Calculated properties

| Formula | Case | Functional | Remark | Lowest harmonic frequency in the band [cm-1] | Harmonic frequency ω of the band's highest-frequency mode [cm-1] |
|---|---|---|---|---|---|
| α-cristobalite SiO2(101) surface with 4.9 single silanol groups per nm² | band of the antisymmetric C-H stretch of CH3 bonded to C (the lower in wavenumber of 2 such; 2 modes per cell) at the reacting site after the step O-H* + Hf(MeCp)2Me(OMe) → O-Hf(MeCp)2(OMe)* + CH4, in-plane cell area of 1.6 nm² | r2SCAN+rVV10 | such values missed their lab check in r2SCAN+rVV10; the product may have lower forms | 3082 | 3092 |